Calculated properties

With r2SCAN, we obtain for Ga3RbP6O20 [C2221] an electron DOS mass m_de of 0.55 m_e, a N_c at 300 K of 1e+19 cm⁻³, an energy of the next conduction band above the lowest one of 0.73 eV, a hole effective mass m_h* of 10 m_e, an effective hole mass for density of states calculations of 11 m_e and an effective density of states in the valence band at 300 K of 9e+20 cm⁻³.

Calculations on NbWS4 [Pm] with r2SCAN+rVV10 yield a width of the energy range where the principal components of Re ε differ in sign of 0.27 eV and an average imaginary part of the interband relative permittivity (800–2500 nm) of 5.7.

With r2SCAN, we obtain for Ca3MoO6 [C2/m] a molybdenum electric field gradient (V_zz) of -1.82 ×10²¹ V/m², a (V_xx − V_yy)/V_zz at the Mo site of 0.63, a size of the Mo NMR quadrupolar coupling C_Q of 0.970 MHz and a frequency of the uppermost Mo NQR line of 0.273 MHz.

Calculations on InTa2C [P63/mmc] with r2SCAN yield an atomic volume of 15.5 Å3/atom.

Calculations on Sn6Mg5Ca [Immm] with r2SCAN yield a modulus of rigidity of 13.9 GPa, a Young's modulus (Y) of 38.2 GPa, a lateral contraction ratio ν of 0.37, a volumetric mass density of 5.00 g/cm³, a bulk modulus B of 48.6 GPa and a universal anisotropic index of 0.68.

With r2SCAN, we obtain for Li6PS5At [Cc] a Bader volume averaged over Li sites of 3.9 Å³, a Bader volume averaged over P sites of 10.2 Å³, a Bader volume averaged over S sites of 35.2 Å³ and a Bader volume averaged over At sites of 57.4 Å³.

With r2SCAN, we obtain for Pt3Pd3Mn2 [Pmmm] a magnitude of the Mn spin magnetic moment with spin-orbit coupling of 4.11 μ_B and a magnitude of the Pd spin magnetic moment with spin-orbit coupling of 0.19 μ_B.

With r2SCAN, we obtain for Ta4AlC2P [P-6m2] a P 3p PDOS per atom integrated over occupied states of 3.6 and a centre of gravity of the occupied P 3p states with respect to the Fermi energy of -4.79 eV.

With r2SCAN, we obtain for Co9FeTa2 [P4/mmm] a perceptual lightness L* of 83, an a* coordinate in CIELAB color space of 1, a yellowness (b*) of 1 and a CIELAB chroma of 2.

Calculations on Hf4C3As [P63/mmc] with r2SCAN yield a Hf 5d PDOS per atom integrated over occupied states of 2.8, a C 2p PDOS per atom integrated over occupied states of 3.4, a centre of gravity of the occupied C 2p states with respect to the Fermi energy of -3.40 eV, an As 4s PDOS per atom integrated over occupied states of 1.5, a centre of gravity of the occupied As 4s states with respect to the Fermi energy of -11.44 eV and an As 4p PDOS per atom integrated over occupied states of 3.7.

With r2SCAN+U, we obtain for UAg2KCl8 [P-1] a magnitude of the U spin magnetic moment with spin-orbit coupling of 1.05 μ_B and a total spin moment M_spin with spin–orbit coupling (SOC) of 0.94 μB per formula unit.

With r2SCAN, we obtain for AlGa2InO6 [C2/c] a size of the Ga NMR quadrupolar coupling C_Q of 19.4 MHz, a frequency of the uppermost Ga NQR line of 9.86 MHz, an aluminum electric field gradient (V_zz) of -2.44 ×10²¹ V/m², a (V_xx − V_yy)/V_zz at the Al site of 0.33, a size of the Al NMR quadrupolar coupling C_Q of 8.64 MHz and a frequency of the uppermost Al NQR line of 2.54 MHz.

Calculations on Na2PbV2O7 [R32] with HSE06 yield a theoretical smallest direct gap of 4.36 eV, a theoretical electronic band gap E_g with SOC included of 4.05 eV and a theoretical spin-orbit-corrected direct band-gap energy of 4.27 eV.

Calculations on Ir3Zn5 [I4/mmm] with r2SCAN yield a reflectance at a wavelength of 450 nm of 50 %, a reflectance at a wavelength of 550 nm of 57 %, a reflectance at a wavelength of 633 nm of 61 % and a reflectance at a wavelength of 650 nm of 62 %.

With r2SCAN, we obtain for Ir4CoCr3 [I4/mmm] a Cr 3d PDOS per atom integrated over occupied states of 5.0, a centre of gravity of the occupied Cr 3d states with respect to the Fermi energy of -2.21 eV, a Co 3d PDOS per atom integrated over occupied states of 7.6, a centre of gravity of the occupied Co 3d states with respect to the Fermi energy of -2.76 eV, an Ir 5d PDOS per atom integrated over occupied states of 7.9 and a centre of gravity of the occupied Ir 5d states with respect to the Fermi energy of -3.43 eV.

With r2SCAN, we obtain for In6SrBa [P-6m2] a reflectance at a wavelength of 450 nm of 59 %, a reflectance at a wavelength of 550 nm of 64 %, a reflectance at a wavelength of 633 nm of 65 % and a reflectance at a wavelength of 650 nm of 67 %.

Calculations on Mg2HfZr [P21/m] with r2SCAN yield an ω_p of 3.50 eV, a Fermi velocity v_F (rms) of 3.90 ×10⁵ m/s, a ρ·λ of 17.5 ×10⁻¹⁶ Ω m², a minimum plasma frequency of 2.60 eV, a maximum Drude plasma frequency of 3.92 eV and an electrical resistivity times electron mean free path (ρ·λ) for transport along the best axis of 14.7 ×10⁻¹⁶ Ω m².

With r2SCAN, we obtain for Ni3Th7 [P63mc] an average imaginary part of the interband relative permittivity (800–2500 nm) of 87.

With r2SCAN, we obtain for the 119Sn Mössbauer spectrum of Sr2Ni2Sn2N [C2/m] a δ_IS (Sn, rel. to CaSnO3 or SnO2) of 1.99 mm/s, a Mössbauer quadrupole splitting of tin of -1.12 mm/s, a tin electric field gradient (V_zz) of 13.5 ×10²¹ V/m² and a (V_xx − V_yy)/V_zz at the Sn site of 0.06.

Calculations on RbKMnF6 [F-43m] with r2SCAN+U yield a saturation magnetisation μ_0M_s of 0.24 T.

With r2SCAN, we obtain for Ge5F12 [P21/c] an effective mass of electrons of 2.20 m_e.

Calculations on Pd2AgTe6 [C2/m] with r2SCAN+rVV10 yield a σ_abs/V for a small spherical nanoparticle in water at λ = 400–700 nm of 22 μm²/μm³ and a σ_abs/V for a small spherical nanoparticle in water at λ = 700–1350 nm of 5.7 μm²/μm³.

Calculations on CoSe5 [P2/m] with r2SCAN yield a cobalt electric field gradient (V_zz) of 0.98 ×10²¹ V/m², a (V_xx − V_yy)/V_zz at the Co site of 0.36, a size of the Co NMR quadrupolar coupling C_Q of 10.0 MHz and a frequency of the uppermost Co NQR line of 2.11 MHz.

Calculations on ZnCuNb [P21/m] with r2SCAN yield a reflectance at a wavelength of 450 nm of 54 %, a reflectance at a wavelength of 550 nm of 56 %, a reflectance at a wavelength of 633 nm of 59 % and a reflectance at a wavelength of 650 nm of 59 %.